DFT results

[r2SCAN+U] Ti2TcO6 (P21/c): atomic volume = 10.5 Å³ per atom
[r2SCAN+rVV10] La2Mo2Te5 (Pmma): density = 7.26 g cm⁻³, formation energy ΔEcp relative to the most competing phases = 103 meV/atom, cohesion energy = 4.72 eV/atom, electronic density of states at the Fermi level N(EF) = 0.30 per eV per atom